Calculated properties

| Formula | Space group | System | experiment | Theory | Remark | Result |
|---|---|---|---|---|---|---|
| ZnTe | Pmmn | (010) surface, 6.6 Å film | bulk ZnTe (cubic, F-43m): band gap 2.26 eV (300 K) | HSE06 | - | theoretical band gap 2.43 eV |
| La4AsTe3 | I4/mmm | Cl substituting for Te (site 1 of 2), 16.7% Cl | - | TASK | - | density of states within about 0.4 eV of the Fermi level 0.536 states/eV per atom |
| Cu3Si | P63/mmc | (0001) surface, 10.2 Å film | - | HSE06 | - | density of states within about 0.2 eV of the Fermi level 0.302 states/eV per atom |
| rhombohedral PbLiNaGeCl6 | No. 146 | - | - | r2SCAN | - | electron effective mass 1.11 m_e |
| orthorhombic Zn5MnHf6 (001) surface | No. 71 | 6.8 Å thick film | - | HISS | - | work function 4.61 eV |
| Au2PtLa8 | - | slab model of the (110) surface, ~10 Å thick, indexed on the ordered crystal's axes, outermost La replaced by Y | - | r2SCAN | - | theoretical band gap 0.00 eV |
| rhombohedral PbBaI | No. 166 | atomically thin sheet, 1 monolayer | - | rev-vdW-DF2 | doubtful | work function 4.73 eV |
| L12 Ni3Sn | Pm-3m | As substituting for Sn, 1 in 8 | - | r2SCAN | - | lattice constant a 3.675 Å; mean distance from the doped site to its 12 nearest neighbours 2.545 Å; change in volume per atom -1.382 % |
| monoclinic In4PdSr | No. 11 | Ni-for-Pd substitution, 1 of 4 replaced | - | r2SCAN | - | substitution energy 0.96 eV |
| tetragonal PdBaSiGe2 | No. 107 | - | - | MACE-MPA-0 (machine-learned potential) | - | lowest optical phonon at the zone centre (negative if imaginary) 92.94 cm⁻¹ |
| Mg6AlO8 | Fm-3m | - | - | PBEsol | - | density of states within about 0.4 eV of the Fermi level 0.576 states/eV per atom |
| NdCuGa3 | I4mm | (100) surface, 4.2 Å film | - | SevenNet-0 (machine-learned potential) | - | surface energy 0.97 J/m2 |